{"compound": "trigonal Ta2W2Se5Te3", "space_group": "P3m1", "system": "-0.75% biaxial strain parallel to (0001)", "method": "PBE+D3(BJ)", "lattice parameter along the a axis [Å]": 3.382, "unit cell dimension c [Å]": 26.43, "density ρ [g cm⁻³]": 9.562, "average nearest-neighbour interatomic distance [Å]": 2.632, "min. Se–1NN distance [Å]": 2.542, "distance from Se to its farthest first-shell neighbor [Å]": 2.586}
{"compound": "PbAs2S2Te2", "space_group": "R-3m", "method": "DFT-HSE06", "calculated energy gap [eV]": 0.77}
{"compound": "orthorhombic Ta3VO10", "space_group": "Amm2", "system": "+2.25% biaxial strain parallel to (100)", "method": "DFT-PBE", "lattice parameter along the a axis [Å]": 7.064, "lattice parameter b [Å]": 7.267, "unit cell dimension c [Å]": 9.558, "density ρ [g cm⁻³]": 5.102, "average nearest-neighbour interatomic distance [Å]": 1.838, "min. V–1NN distance [Å]": 1.733}
{"compound": "trigonal Mo2SSe2Te", "space_group": "P3m1", "method": "PBE+D3(BJ)", "lowest q = 0 optical phonon frequency ν_opt (minus sign if imaginary) [cm-1]": 31.26}